formula & system & method & remark & result \\
\hline
a free-standing (001) film of 6 cation layers cut from tetragonal (P42/nmc) Hf0.5Zr0.5O2 & indexed on a 3.6 × 3.6 × 5.2 Å cell, Hf and Zr in alternate planes, in-plane lattice relaxed, with areas as cut, bare & r2SCAN+rVV10 & not checked against measurements; the film left that phase as it relaxed, and what it became depends on the search; the k-mesh can miss a band edge & VBM depth below the mean vacuum level of the two faces 8.39 eV; electron affinity E$_{vac}$ − E$_C$ (avg. of both sides) 3.89 eV; calculated band gap (counting any surface states) 4.50 eV \\
freestanding (011)-oriented monoclinic ZrO$_2$ (P21/c) thin film with a thickness of 8 cation layers & per face and per 38 Å² cell: 1 O exchanged, each for 2 Cl & r2SCAN+rVV10 & the same calculation in HSE06 missed its lab check; the k-mesh can miss a band edge & ionization energy from the bulk VBM averaged over both surfaces 8.74 eV \\